First-principles data

- Os2Fe4GaSn in Amm2, +1.2% biaxial strain in the (010) plane: rVV10 DOS within ~0.2 eV of EF 0.994 states/eV per atom, spin polarization near EF -9.33 %, largest atomic spin magnetic moment 2.192 Bohr magnetons
- AuIn2 in Fm-3m: TM DOS within ~0.2 eV of EF 0.335 states/eV per atom, Fermi-surface average of vF 11.96 10⁵ m/s
- B19 MoRh, -1.2% uniaxial strain along [100]: vdW-DF-cx DOS within ~0.2 eV of EF 0.815 states/eV per atom, Fermi-surface average of vF 4.914 10⁵ m/s
- FeRhPdMn in I-4m2, at 3 GPa: r²SCAN-L DOS within ~0.2 eV of EF 0.628 states/eV per atom, Fermi-surface average of vF 3.537 10⁵ m/s, spin polarization near EF 26.70 %, largest atomic spin magnetic moment 3.546 Bohr magnetons
- wilkmanite (Ni3Se4): r2SCAN meta-GGA DOS within ~0.2 eV of EF 0.551 states/eV per atom
- LaAu2ZnSb in P4/nmm: r2SCAN meta-GGA (remark: doubtful) DOS within ~0.2 eV of EF 0.328 states/eV per atom
- Hf3Pt in Cmcm, on the lattice of Hf3Co: BLYP DOS within ~0.2 eV of EF 1.078 states/eV per atom
- VIr3Ga2 in P4/mmm, at 5 GPa: HSE06 hybrid DFT DOS within ~0.2 eV of EF 0.310 states/eV per atom, arithmetic mean of the Voigt and Reuss shear moduli 117.1 GPa, Hill-averaged Young's modulus 310.2 GPa, elastic modulus C12 175.1 GPa, elastic modulus C13 239.9 GPa, elastic modulus C33 367.3 GPa
- TiIn7 in Fm-3m: HSE06 hybrid DFT DOS within ~0.2 eV of EF 0.615 states/eV per atom, elastic modulus C11 75.43 GPa, elastic modulus C12 47.05 GPa
- Ni2CuSn in Fm-3m, +4.5% shear strain between [110] and [001]: r2SCAN meta-GGA DOS within ~0.2 eV of EF 0.519 states/eV per atom, Fermi-surface average of vF 6.419 10⁵ m/s, strain energy 7.985 meV per atom, shear stress 4.434 GPa
- RhPtNiGa in F-43m, +1.5% biaxial strain in the (110) plane: r2SCAN meta-GGA DOS within ~0.2 eV of EF 0.814 states/eV per atom, Fermi-surface average of vF 2.188 10⁵ m/s, spin polarization near EF -78.84 %, largest atomic spin magnetic moment 0.961 Bohr magnetons, orbital moment of the most magnetic element 0.059 Bohr magnetons, strain energy 1.655 meV per atom
- La3Tl in Pm-3m: DFT-LDA DOS within ~0.2 eV of EF 1.353 states/eV per atom, Fermi-surface average of vF 3.085 10⁵ m/s
- Fe2CoNiB4 in Amm2, -1% biaxial strain in the (010) plane: DFT (PBEsol) DOS within ~0.2 eV of EF 0.367 states/eV per atom, spin polarization near EF -13.17 %, largest atomic spin magnetic moment 0.750 Bohr magnetons, strain energy 2.376 meV per atom, average in-plane stress (tensile positive) -5.064 GPa
- HgBi2 in P-3m1: PBEsol+D3 DOS within ~0.2 eV of EF 0.367 states/eV per atom, Fermi-surface average of vF 7.522 10⁵ m/s
- TiMo2Si2C5 in P3m1: DFT-LDA DOS within ~0.2 eV of EF 0.436 states/eV per atom
- EuPt4Ag in F-43m: LDA (VWN) (remark: not the ground state; doubtful) DOS within ~0.2 eV of EF 1.616 states/eV per atom